r²SCAN+U predicts that monoclinic ferrous molybdate (space group P2/c, #13) has a volume of 11.1 Å³ per atom.